Formula & Space group & System & Theory & a-axis lattice constant [Å] & c lattice constant [Å] & Average distance from the impurity site to the 6 nearest atoms [Å] & Relative change in volume per atom [%] \\
\hline
tetragonal Hf1 O4 Sn1 & P-42_1m & gallium at the tin position (Ga_Sn), substituted fraction x = 1/4 & r²SCAN & 4.785 & 6.379 & 2.013 & -1.498 \\